Formula & Space group & Case & Method & Result \\
\hline
Pd5InAs & #123 & - & G0W0 from HSE06 with spin-orbit coupling & margin of the class by G0W0 0.04 eV \\
WC-type ZrSe & - & - & G0W0 from HSE06 with spin-orbit coupling & margin of the class by G0W0 0.16 eV \\
ThRhSb & #216 & start: r²SCAN & G0W0's levels and their symmetry (from r²SCAN, with HSE06's spin-orbit coupling) & margin of the class by G0W0 1.50 eV; inversion energy by G0W0 (negative if inverted) 1.50 eV \\
ZnInAsSe & #115 & start: HSE06 & G0W0 from HSE06 with spin-orbit coupling & margin of the class by G0W0 1.16 eV; inversion energy by G0W0 (negative if inverted) 1.16 eV \\